Computed values

| Compound | Case | Functional | Remark | Isotropic ¹³⁷Ba hyperfine coupling a [MHz] | Axial ¹³⁷Ba hyperfine coupling b (A∥ = a + 2b) [MHz] |
|---|---|---|---|---|---|
| monoclinic hafnium oxide | pair made of a Ba-for-Hf substitution and a Ta-for-Hf substitution, charge -2, spin 1/2, about C1 symmetry, nucleus: Ba with 7 O at 2.36 to 2.59 Å, part of the defect, 3.35 Å from the atom with the most spin | DD-PBE0 on HSE06 geometries | the isotropic part lacks core polarization | -2.69 | 0.43 |